Calculated properties

Within rev-vdW-DF2, the reaction Ir(MeCp)(chd)(g) + 27/2 O2(g) → Ir(s) + 12 CO2(g) + 9/2 H2(g) + 3 H2O(g) (chd: 1,3-cyclohexadiene) (remark: this method missed its lab check, putting depositions too far uphill) is found to have a ΔE_elec of reaction of -55.26 eV, a ΔG_rxn (200 °C, each gas at 1 bar) of -58.45 eV, a ΔG_rxn (300 °C, each gas at 1 bar) of -59.02 eV and a ΔG_rxn (400 °C, each gas at 1 bar) of -59.62 eV. the reaction Rh(hfac)(CO)2(g) + NH3(g) → Rh(s) + 2 CF3CHO(g) + HCN(g) + 2 CO(g) + 1/2 H2(g) (hfac: hexafluoroacetylacetonate) was studied in RPBE//rev-vdW-DF2 (remark: this method missed its lab check, putting depositions too far uphill), where its ΔE_elec of reaction equals 3.74 eV, its ΔG_rxn (200 °C, each gas at 1 bar) equals 0.58 eV, its ΔG_rxn (300 °C, each gas at 1 bar) equals 0.00 eV and its ΔG_rxn (400 °C, each gas at 1 bar) equals -0.57 eV. the reaction HfCl4(g) + 6 SiH2I2(g) → HfSi(s) + 3 SiI4(g) + 2 SiCl2(g) + 6 H2(g) was studied in RPBE//rev-vdW-DF2 (remark: this method missed its lab check, putting depositions too far uphill), where its ΔE_elec of reaction equals 4.20 eV, its ΔG_rxn (200 °C, each gas at 1 bar) equals 2.19 eV, its ΔG_rxn (300 °C, each gas at 1 bar) equals 1.82 eV and its ΔG_rxn (400 °C, each gas at 1 bar) equals 1.44 eV. Within rev-vdW-DF2, the reaction 6 W(s) + (CH3)2NNH2(g) → 2 W2N(s) + 2 WC(s) + 4 H2(g) (remark: not checked against measurements) is found to have a ΔE_elec of reaction of -2.21 eV, a ΔG_rxn (200 °C, each gas at 1 bar) of -4.57 eV, a ΔG_rxn (300 °C, each gas at 1 bar) of -4.87 eV and a ΔG_rxn (400 °C, each gas at 1 bar) of -5.18 eV. the reaction 3 Rh(acac)3(g) + 4 SiH3CH3(g) → Rh3Si4(s) + 9 CH3CCH(g) + 4 CH2CO(g) + 14 CO(g) + 43/2 H2(g) (acac: acetylacetonate) was studied in RPBE//rev-vdW-DF2 (remark: this method missed its lab check, putting depositions too far uphill), where its ΔE_elec of reaction equals 33.49 eV, its ΔG_rxn (200 °C, each gas at 1 bar) equals -1.22 eV, its ΔG_rxn (300 °C, each gas at 1 bar) equals -7.29 eV and its ΔG_rxn (400 °C, each gas at 1 bar) equals -13.37 eV. Within r²SCAN+rVV10//rev-vdW-DF2, the reaction Ru(CO)4(g) + Al(CH3)3(g) → RuAl(s) + 3/2 C2H6(g) + 4 CO(g) (remark: this method missed its lab check, putting depositions too far uphill) is found to have a ΔE_elec of reaction of -0.32 eV, a ΔG_rxn (200 °C, each gas at 1 bar) of -2.26 eV, a ΔG_rxn (300 °C, each gas at 1 bar) of -2.65 eV and a ΔG_rxn (400 °C, each gas at 1 bar) of -3.03 eV. W(CH3)6(gas) + NH3(gas) → W(solid) + HCN(gas) + 5 CH4(gas) was studied in rev-vdW-DF2 (remark: this method missed its lab check, putting depositions too far uphill), where its ΔE_elec of reaction equals -4.03 eV, its ΔG_rxn (200 °C, each gas at 1 bar) equals -6.64 eV, its ΔG_rxn (300 °C, each gas at 1 bar) equals -7.15 eV and its ΔG_rxn (400 °C, each gas at 1 bar) equals -7.65 eV. Within RPBE//rev-vdW-DF2, the reaction 19/2 TiSi(s) + TiCpCl3(g) → 19/4 TiSi2(s) + 5 TiC(s) + 3/4 TiCl4(g) + 5/2 H2(g) (remark: this method missed its lab check, putting depositions too far uphill) is found to have a ΔE_elec of reaction of -0.49 eV, a ΔG_rxn (200 °C, each gas at 1 bar) of -2.38 eV, a ΔG_rxn (300 °C, each gas at 1 bar) of -2.64 eV and a ΔG_rxn (400 °C, each gas at 1 bar) of -2.89 eV. the reaction Ru(CH2CHCHCH2)(PhEt)(g) + 2 CH3OH(g) → Ru(s) + 6 C2H4(g) + 2 CO(g) (PhEt: ethylbenzene) was studied in r²SCAN+rVV10//rev-vdW-DF2 (remark: this method missed its lab check, putting depositions too far uphill), where its ΔE_elec of reaction equals 4.67 eV, its ΔG_rxn (200 °C, each gas at 1 bar) equals 0.25 eV, its ΔG_rxn (300 °C, each gas at 1 bar) equals -0.57 eV and its ΔG_rxn (400 °C, each gas at 1 bar) equals -1.38 eV. the reaction 6/13 ZrAl3(s) + Al(CH3)2Cl(g) → 0.5128 Al4C3(s) + 1/3 AlCl3(s) + 6/13 ZrC(s) + 3 H2(g) was studied in RPBE//rev-vdW-DF2 (remark: this method missed its lab check, putting depositions too far uphill), where its ΔE_elec of reaction equals 1.14 eV, its ΔG_rxn (200 °C, each gas at 1 bar) equals 0.07 eV, its ΔG_rxn (300 °C, each gas at 1 bar) equals -0.05 eV and its ΔG_rxn (400 °C, each gas at 1 bar) equals -0.17 eV. Within RPBE//rev-vdW-DF2, the reaction Mo2N(s) + MoI4(g) → 2 MoI2(s) + MoN(s) (remark: this method missed its lab check, putting depositions too far uphill) is found to have a ΔE_elec of reaction of -1.06 eV, a ΔG_rxn (200 °C, each gas at 1 bar) of 0.20 eV, a ΔG_rxn (300 °C, each gas at 1 bar) of 0.45 eV and a ΔG_rxn (400 °C, each gas at 1 bar) of 0.70 eV. Within rev-vdW-DF2, the reaction NiCp2(g) + 1/3 (CH3)2NNH2(g) → Ni(s) + 2 CpH(g) + 2/3 HCN(g) (remark: this method missed its lab check, putting depositions too far uphill) is found to have a ΔE_elec of reaction of 0.10 eV, a ΔG_rxn (200 °C, each gas at 1 bar) of -1.02 eV, a ΔG_rxn (300 °C, each gas at 1 bar) of -1.22 eV and a ΔG_rxn (400 °C, each gas at 1 bar) of -1.43 eV. the reaction Co(acac)2(g) + 1.269 Al(CH3)3(g) → Co(s) + 1.269 Al(acac)(CH3)2(g) + 0.6538 CHCCHCO(g) + 0.4038 CO2(g) + 1.904 CH4(g) (acac: acetylacetonate) was studied in optB88-vdW//rev-vdW-DF2 (remark: this method missed its lab check, putting depositions too far uphill), where its ΔE_elec of reaction equals -1.53 eV, its ΔG_rxn (200 °C, each gas at 1 bar) equals -2.96 eV, its ΔG_rxn (300 °C, each gas at 1 bar) equals -3.23 eV and its ΔG_rxn (400 °C, each gas at 1 bar) equals -3.50 eV. the reaction 3/2 [Al(N(CH3)2)3]2(g) + 2 Ni(CO)4(g) → Ni2Al3(s) + 9 CH3NCH2(g) + 8 CO(g) + 9/2 H2(g) was studied in rev-vdW-DF2 (remark: this method missed its lab check, putting depositions too far uphill), where its ΔE_elec of reaction equals 18.45 eV, its ΔG_rxn (200 °C, each gas at 1 bar) equals 3.54 eV, its ΔG_rxn (300 °C, each gas at 1 bar) equals 0.86 eV and its ΔG_rxn (400 °C, each gas at 1 bar) equals -1.81 eV. Within RPBE//rev-vdW-DF2, the reaction Ni(Me-amd)2(g) + [Al(CH3)2Cl]2(g) → NiAl(s) + Al(Me-amd)Cl2(g) + CH3NC(CH3)NCH2(g) + 1/2 H2(g) + 4 CH3(g) (Me-amd: N,N'-dimethylacetamidinate) (remark: this method missed its lab check, putting depositions too far uphill) is found to have a ΔE_elec of reaction of 5.35 eV, a ΔG_rxn (200 °C, each gas at 1 bar) of 1.70 eV, a ΔG_rxn (300 °C, each gas at 1 bar) of 1.05 eV and a ΔG_rxn (400 °C, each gas at 1 bar) of 0.41 eV. the gas–solid reaction 3 MoBr4(g) + 13 SiCl4(g) + 8 H2(g) → Mo3Si(s) + 12 SiBrCl3(g) + 16 HCl(g) was studied in optB88-vdW//rev-vdW-DF2 (remark: this method missed its lab check, putting depositions too far uphill), where its ΔE_elec of reaction equals 6.18 eV, its ΔG_rxn (200 °C, each gas at 1 bar) equals 2.92 eV, its ΔG_rxn (300 °C, each gas at 1 bar) equals 2.22 eV and its ΔG_rxn (400 °C, each gas at 1 bar) equals 1.53 eV. the reaction Ti(CH3CH(CH3)O)4(g) + 3 Al(CH3)3(g) → Al3Ti(s) + 4 CH3CHCH2(g) + 5/3 CH3CCH(g) + 4 CO(g) + 73/6 H2(g) was studied in rev-vdW-DF2 (remark: this method missed its lab check, putting depositions too far uphill), where its ΔE_elec of reaction equals 18.51 eV, its ΔG_rxn (200 °C, each gas at 1 bar) equals 5.07 eV, its ΔG_rxn (300 °C, each gas at 1 bar) equals 2.83 eV and its ΔG_rxn (400 °C, each gas at 1 bar) equals 0.57 eV. the reaction 3 HfSi(s) + SiCl4(g) → 2 HfSi2(s) + HfCl4(g) was studied in RPBE//rev-vdW-DF2 (remark: this method missed its lab check, putting depositions too far uphill), where its ΔE_elec of reaction equals -1.27 eV, its ΔG_rxn (200 °C, each gas at 1 bar) equals -1.44 eV, its ΔG_rxn (300 °C, each gas at 1 bar) equals -1.47 eV and its ΔG_rxn (400 °C, each gas at 1 bar) equals -1.51 eV. Within optB88-vdW//rev-vdW-DF2, the reaction ZrBr4(g) + 4 SiH2Cl2(g) → ZrSi2(s) + 2 SiCl2(g) + 4 HBr(g) + 4 HCl(g), per ZrBr4 consumed (remark: this method missed its lab check, putting depositions too far uphill) is found to have a ΔE_elec of reaction of 9.78 eV, a ΔG_rxn (200 °C, each gas at 1 bar) of 6.43 eV, a ΔG_rxn (300 °C, each gas at 1 bar) of 5.79 eV and a ΔG_rxn (400 °C, each gas at 1 bar) of 5.15 eV. the reaction Sc(N(CH3)2)3(g) + SiH4(g) → ScSi(s) + 3 CH3NCH2(g) + 7/2 H2(g) was studied in optB88-vdW//rev-vdW-DF2 (remark: this method missed its lab check, putting depositions too far uphill), where its ΔE_elec of reaction equals 2.78 eV, its ΔG_rxn (200 °C, each gas at 1 bar) equals -0.52 eV, its ΔG_rxn (300 °C, each gas at 1 bar) equals -1.10 eV and its ΔG_rxn (400 °C, each gas at 1 bar) equals -1.68 eV. Within optB88-vdW//rev-vdW-DF2, the reaction Ni(iPr-amd)2(g) + 2 SiH2I2(g) → NiSi2(s) + 2 CH3CH(CH3)NCHCH3(g) + 2 CH3CN(g) + C2H2(g) + 2 H2(g) + 4 HI(g) (iPr-amd: N,N'-diisopropylacetamidinate) (remark: this method missed its lab check, putting depositions too far uphill) is found to have a ΔE_elec of reaction of 6.92 eV, a ΔG_rxn (200 °C, each gas at 1 bar) of 0.22 eV, a ΔG_rxn (300 °C, each gas at 1 bar) of -0.97 eV and a ΔG_rxn (400 °C, each gas at 1 bar) of -2.15 eV. the reaction 2 Co(EtCp)2(g) + SiHCl3(g) → Co2Si(s) + 11/3 cyclo[C(CHCH3)CHCHCHCH](g) + 7/6 C2H4(g) + 3 HCl(g) was studied in r²SCAN+rVV10//rev-vdW-DF2 (remark: this method missed its lab check, putting depositions too far uphill), where its ΔE_elec of reaction equals 6.00 eV, its ΔG_rxn (200 °C, each gas at 1 bar) equals 1.92 eV, its ΔG_rxn (300 °C, each gas at 1 bar) equals 1.16 eV and its ΔG_rxn (400 °C, each gas at 1 bar) equals 0.41 eV. Within RPBE//rev-vdW-DF2, the reaction 21/2 ZrSi2(s) + ZrCp2Cl2(g) → 11 ZrSi(s) + 10 SiC(s) + 1/2 ZrCl4(g) + 5 H2(g) (remark: this method missed its lab check, putting depositions too far uphill) is found to have a ΔE_elec of reaction of -2.03 eV, a ΔG_rxn (200 °C, each gas at 1 bar) of -4.90 eV, a ΔG_rxn (300 °C, each gas at 1 bar) of -5.27 eV and a ΔG_rxn (400 °C, each gas at 1 bar) of -5.64 eV. Within rev-vdW-DF2, the reaction 5 MoO2Br2(g) + 8 SiHCl3(g) + 18 H2(g) → Mo5Si3(s) + 5 SiBr2(g) + 24 HCl(g) + 10 H2O(g) (remark: this method missed its lab check, putting depositions too far uphill) is found to have a ΔE_elec of reaction of 17.76 eV, a ΔG_rxn (200 °C, each gas at 1 bar) of 12.73 eV, a ΔG_rxn (300 °C, each gas at 1 bar) of 11.37 eV and a ΔG_rxn (400 °C, each gas at 1 bar) of 10.06 eV. Within optB88-vdW//rev-vdW-DF2, the reaction CoH(PF3)4(g) + 4 SiH3Cl(g) → CoSi2(s) + 4 PF3(g) + 2 SiCl2(g) + 13/2 H2(g) (remark: this method missed its lab check, putting depositions too far uphill) is found to have a ΔE_elec of reaction of 3.21 eV, a ΔG_rxn (200 °C, each gas at 1 bar) of -2.13 eV, a ΔG_rxn (300 °C, each gas at 1 bar) of -3.12 eV and a ΔG_rxn (400 °C, each gas at 1 bar) of -4.11 eV. Within RPBE//rev-vdW-DF2, the reaction 2 MoCl4(g) + 2 N2H4(g) → Mo2N(s) + 3/2 N2(g) + 8 HCl(g) (remark: this method missed its lab check, putting depositions too far uphill) is found to have a ΔE_elec of reaction of 0.14 eV, a ΔG_rxn (200 °C, each gas at 1 bar) of -3.98 eV, a ΔG_rxn (300 °C, each gas at 1 bar) of -4.64 eV and a ΔG_rxn (400 °C, each gas at 1 bar) of -5.32 eV. Within r²SCAN+rVV10//rev-vdW-DF2, the reaction 7 [Al(CH3)2Cl]2(g) + ZrI4(g) → ZrAl3(s) + 4 Al(CH3)2I(g) + 7 Al(CH3)Cl2(g) + 13 CH3(g) (remark: this method missed its lab check, putting depositions too far uphill) is found to have a ΔE_elec of reaction of 31.24 eV, a ΔG_rxn (200 °C, each gas at 1 bar) of 17.74 eV, a ΔG_rxn (300 °C, each gas at 1 bar) of 15.28 eV and a ΔG_rxn (400 °C, each gas at 1 bar) of 12.84 eV. Within optB88-vdW//rev-vdW-DF2, the gas–solid reaction 5 Ti[N(CH3)2]4(g) + 3 Si2H6(g) ⟶ Ti5Si3(s) + 20 CH3NCH2(g) + 13 H2(g) + 3 SiH4(g) (remark: this method missed its lab check, putting depositions too far uphill) is found to have a ΔE_elec of reaction of 27.00 eV, a ΔG_rxn (200 °C, each gas at 1 bar) of 5.29 eV, a ΔG_rxn (300 °C, each gas at 1 bar) of 1.51 eV and a ΔG_rxn (400 °C, each gas at 1 bar) of -2.30 eV. Within rev-vdW-DF2, the reaction Ni2Al3(s) + Ni(CH2CHCH2)2(g) → 3 NiAl(s) + 7/2 C(s) + 5/2 CH4(g) (remark: this method missed its lab check, putting depositions too far uphill) is found to have a ΔE_elec of reaction of -4.69 eV, a ΔG_rxn (200 °C, each gas at 1 bar) of -5.51 eV, a ΔG_rxn (300 °C, each gas at 1 bar) of -5.67 eV and a ΔG_rxn (400 °C, each gas at 1 bar) of -5.83 eV. the reaction Nb(CH3O)5(g) + 2 SiCl4(g) + 3/2 H2(g) → NbSi2(s) + 5 HCHO(g) + 8 HCl(g) was studied in rev-vdW-DF2 (remark: this method missed its lab check, putting depositions too far uphill), where its ΔE_elec of reaction equals 13.44 eV, its ΔG_rxn (200 °C, each gas at 1 bar) equals 6.68 eV, its ΔG_rxn (300 °C, each gas at 1 bar) equals 5.48 eV and its ΔG_rxn (400 °C, each gas at 1 bar) equals 4.28 eV. Within RPBE//rev-vdW-DF2, the reaction Ni(EtCp)2(g) + 3 AlH3(N(CH3)3)(g) → NiAl3(s) + 2 EtCpH(g) + 3 N(CH3)3(g) + 7/2 H2(g) (EtCpH: 1-ethylcyclopentadiene) (remark: this method missed its lab check, putting depositions too far uphill) is found to have a ΔE_elec of reaction of -3.32 eV, a ΔG_rxn (200 °C, each gas at 1 bar) of -5.97 eV, a ΔG_rxn (300 °C, each gas at 1 bar) of -6.51 eV and a ΔG_rxn (400 °C, each gas at 1 bar) of -7.05 eV. Within optB88-vdW//rev-vdW-DF2, the reaction Ti(C6H6)2(g) + NH3(g) → TiN(s) + 2 C6H6(g) + 3/2 H2(g) (remark: this method missed its lab check, putting depositions too far uphill) is found to have a ΔE_elec of reaction of -3.05 eV, a ΔG_rxn (200 °C, each gas at 1 bar) of -4.11 eV, a ΔG_rxn (300 °C, each gas at 1 bar) of -4.27 eV and a ΔG_rxn (400 °C, each gas at 1 bar) of -4.43 eV.